{"formula": "KCoO2", "sg": "Cmme", "case": "+3% biaxial strain in the (001) plane, other dimensions held", "xc": "LDA", "mean distance to the closest neighbouring atom [Å]": 2.040, "d_min(O–first shell) [Å]": 1.726, "longest center-to-vertex distance in the O coordination polyhedron [Å]": 2.014}
{"formula": "TiNb5N6", "sg": "Cmmm", "xc": "r2SCAN", "density of states N(E) averaged over approximately EF ± 0.4 eV [states/eV per atom]": 0.454}
{"formula": "GaScY6N8", "sg": "P2/m, no. 10", "case": "+2.4% isotropic strain within the (001) plane", "xc": "PBEsol", "a [Å]": 6.006, "cell parameter along the b axis [Å]": 3.428, "unit-cell edge length c [Å]": 10.89, "crystal density [g cm⁻³]": 5.712, "mean distance to the closest neighbouring atom [Å]": 2.364, "d_min(N–first shell) [Å]": 2.280}
{"formula": "FeRh", "sg": "Pm-3m, no. 221", "case": "keeping the CoFe lattice", "xc": "PBEsol", "magnetic moment per atom [Bohr magnetons per atom]": 1.61, "expt.": "unstrained FeRh (CsCl-type, Pm-3m): saturation moment per atom = 1.85 μB (polycrystal, 52.0 at.% Rh; high-temperature ferromagnetic phase, extrapolated to 0 K, magnetization)"}
{"formula": "GeZrO3", "sg": "Pnma", "xc": "MACE-MPA-0 (machine-learned potential)", "V/N [Å³/atom]": 12.9}
{"formula": "TiZr2HfSe8", "sg": "Pmm2, no. 25", "xc": "MACE-MPA-0 (machine-learned potential)", "V/N [Å³/atom]": 22.7}
{"formula": "ScB5N6", "sg": "P3m1, no. 156", "xc": "PBE+D3(BJ)", "V/N [Å³/atom]": 10.5}
{"formula": "GaB2N2Sb", "sg": "Cm", "case": "at 4 GPa", "xc": "r2SCAN", "density of states N(E) averaged over approximately EF ± 0.2 eV [states/eV per atom]": 0.302}
{"formula": "alpha-Si3N4", "sg": "P31c", "case": "+3% biaxial strain in the (0001) plane, other dimensions held", "xc": "PET-OMAD-S+D3(BJ) (machine-learned potential)", "strain energy Es [meV atom⁻¹]": 30.27, "mean in-plane stress σ∥ (positive = tensile) [GPa]": 14.83}
{"formula": "VTi2Hf2N5", "sg": "I4/mmm, no. 139", "xc": "PBEsol", "a [Å]": 3.062, "unit-cell edge length c [Å]": 21.54, "crystal density [g cm⁻³]": 9.435, "mean distance to the closest neighbouring atom [Å]": 2.074}
{"formula": "tetragonal PbTiO3", "sg": "P4mm", "case": "+2% biaxial strain in the (001) plane", "xc": "GW (G0W0@LDA)", "calculated band gap [eV]": 3.48}
{"formula": "Zn2Cd2TeSe3", "sg": "Fmm2, no. 42", "xc": "PET-OMat-S (machine-learned potential)", "lowest optical-branch frequency at the BZ center (negative for an imaginary mode) [cm^-1]": 49.91}
{"formula": "ordered Hg0.5Zn0.5Te", "sg": "P-4m2, no. 115", "case": "+1.5% isotropic strain within the (110) plane", "xc": "PBE", "remark": "without LO-TO splitting", "top zone-centre optical mode [cm^-1]": 158}
{"formula": "ε-FeSi", "xc": "HSEsol", "remark": "doubtful: the step to a band edge, which was taken from another method's bands, may not hold here", "calculated band gap [eV]": 1.37, "expt.": "band gap = 0.05 eV (B20, at low temperature, approximate)"}
{"formula": "Pb3Sn3SeS2Te3", "sg": "Cm, no. 8", "xc": "PET-OMat-S (machine-learned potential)", "remark": "doubtful: it includes the strain energy of another functional's geometry", "formation energy per atom [eV atom⁻¹]": -0.41}
{"formula": "RbCdSb", "sg": "P4/nmm", "xc": "PET-OMAD-S (machine-learned potential)", "incompressibility [GPa]": 20}